Computed values

- tetragonal RhPaTiO₆ (P4₂nm, #102): DFT (r2SCAN) Ti–O nearest-neighbor distance 1.94 angstrom, Rh–O nearest-neighbor distance 2.04 angstrom, Pa–O nearest-neighbor distance 2.15 angstrom